Calculations on Be on Ga's site next to C on O's site in β-Ga2O3 (C2/m) (charge 0, spin 1/2, on the Ga site with 4 O at a mean 1.84 Å and the O site with 3 Ga at a mean 1.87 Å, about C1 symmetry, nucleus: C with 1 O at 1.47 Å and 2 Ga at 1.96 to 1.99 Å, part of the defect and with the most spin) with HSE06 (remark: this charge is never the stable one) yield a principal ¹³C hyperfine coupling constant of smallest magnitude of 40.2 MHz, a middle principal component of the carbon-13 HFC tensor (ordered by magnitude) of 46.1 MHz, a largest-magnitude principal component of the carbon-13 HFC tensor of 255 MHz and a core spin-polarisation contribution to the ¹³C Fermi contact term of -80.5 MHz.